Calculated properties

Calculations on Ge on the Si site in sinoite (Si₂N₂O) (charge -1, spin 1/2, about C1 symmetry) with r2SCAN on HSE06 geometries (remark: this charge is never the stable one) yield a N↑ − N↓ summed over all Ge atoms of 0.42 electrons, a N↑ − N↓ summed over all N atoms of 0.30 electrons, a N↑ − N↓ summed over all O atoms of 0.22 electrons and a N↑ − N↓ summed over all Si atoms of 0.05 electrons. With HSE06, we obtain for a vacancy of O next to a vacancy of O in α-quartz GeO2 [P3121] (charge +1, spin 1/2, about C1 symmetry) (remark: this charge is never the stable one) a N↑ − N↓ summed over all Ge atoms of 0.70 electrons and a N↑ − N↓ summed over all O atoms of 0.30 electrons. With r2SCAN on HSE06 geometries, we obtain for Ge on the Hf site in monoclinic HfZrO₄ [Pc, #7] (polar orthorhombic phase, Hf and Zr in alternate (001) planes, charge -1, spin 1/2, about C1 symmetry) (remark: this charge is never the stable one) a N↑ − N↓ summed over all Ge atoms of 0.46 electrons, a N↑ − N↓ summed over all Hf atoms of 0.02 electrons, a N↑ − N↓ summed over all O atoms of 0.48 electrons and a N↑ − N↓ summed over all Zr atoms of 0.04 electrons. Calculations on Ge on the Si site neighboring a N-site vacancy in β-Si₃N₄ [P6₃/m, #176] (charge -2, spin 1/2, on the N site with 3 Si at a mean 1.74 Å, about Cs symmetry) with PBEsol on HSE06 geometries yield a N↑ − N↓ summed over all Ge atoms of 0.30 electrons, a N↑ − N↓ summed over all N atoms of 0.37 electrons and a N↑ − N↓ summed over all Si atoms of 0.33 electrons. Calculations on a vacancy of Ge in zinc-blende SiGe [F-43m] (an ordered alloy, charge -3, spin 1/2, about C2v symmetry) with DD-PBE0 on HSE06 geometries (remark: a lower, rearranged state exists; the state is in doubt) yield a N↑ − N↓ summed over all Ge atoms of 0.39 electrons and a N↑ − N↓ summed over all Si atoms of 0.61 electrons. With DD-PBE0 on HSE06 geometries, we obtain for N at a substitutional site in Ge (at the measured lattice, charge 0, spin 1/2, about C3v symmetry) (remark: probably depends on the cell's size; sensitive to the k-mesh) a N↑ − N↓ summed over all Ge atoms of 0.93 electrons and a N↑ − N↓ summed over all N atoms of 0.07 electrons. With r2SCAN on HSE06 geometries, we obtain for Ge at a substitutional site neighboring Zn at a substitutional site in Si (charge +1, spin 3/2, about C3v symmetry) (remark: the ground state is unsure; probably depends on the cell's size; sensitive to the k-mesh) a N↑ − N↓ summed over all Ge atoms of 0.22 electrons, a N↑ − N↓ summed over all Si atoms of 2.50 electrons and a N↑ − N↓ summed over all Zn atoms of 0.29 electrons. With r2SCAN on HSE06 geometries, we obtain for Ge on the Si site neighboring Ge on the Si site in α-quartz SiO₂ [P3₂21, #154] (charge -1, spin 1/2, about C1 symmetry) (remark: this charge is never the stable one) a N↑ − N↓ summed over all Ge atoms of 0.42 electrons, a N↑ − N↓ summed over all O atoms of 0.56 electrons and a N↑ − N↓ summed over all Si atoms of 0.02 electrons.